Calculated properties

At the r²SCAN level, HfTa2Cr8Al in P3m1, #156 shows a plasma energy ħω_p of 3.20 eV, a v_F,rms of 2.91 ×10⁵ m/s, a bulk resistivity × electron mean free path of 15.0 ×10⁻¹⁶ Ω m², a ħω_p,min of 3.10 eV, an ω_p,max of 3.41 eV and a product of resistivity and electron mean free path along the most favourable axis of 11.4 ×10⁻¹⁶ Ω m².